{"formula": "Pt₃TiS₃Te₃Se₂", "sg": "Cm", "xc": "vdW-DF", "remark": "doubtful: it includes the strain energy of another functional's geometry", "energy of mixing from TiPt3S3Se5 and TiPt3S3Te5 in the Cm structure [meV/atom]": 3.197}